1. Rh(001) on Li2O(111) (antifluorite structure): r²SCAN+rVV10 equilibrium interface separation deq 1.97 angstrom
2. TiSi3 deposited on amorphous ZrO2: r²SCAN (remark: a learned potential made the glass) work function Φ of the detached electrode 4.22 eV, unrelaxed work of separation 1.89 J/m²
3. Zn(0001)/V-ended V2AlC(0001) (211 MAX type): r²SCAN+rVV10 interface separation energy 3.30 J/m², work of adhesion (lesser of the work of separation and twice the metal surface energy) 1.15 J/m², wetting angle 0 deg, equilibrium interface separation deq 2.14 angstrom
4. TaO2(100) on top of MgO(100): r²SCAN+rVV10 d_min (film–substrate) 1.97 angstrom, interfacial dipole 1.45 eV
5. WC(10-10)/GaSb(100) interface: r²SCAN+rVV10 with HSE06 band edges (remark: this method failed a lab check: a barrier's change between two metals on one substrate) electron injection barrier 0.584 eV, hole injection barrier 0.0299 eV
6. HfSiS(001) on top of LiCl(100): r²SCAN+rVV10 (remark: this method failed a lab check: work of separation) work of separation per unit area 0.623 J/m²
7. FeCo(110) on top of BeTe(110): r²SCAN+rVV10 d_min (film–substrate) 2.20 angstrom, interfacial dipole 0.906 eV
8. BeO(11-20)/RbSmO2(10-14) heterostructure, lattice match 2: r²SCAN+rVV10 with HSE06 band edges (remark: 4f levels left out) VBM of BeO relative to RbSmO2 -1.90 eV, CBM of BeO relative to RbSmO2 2.81 eV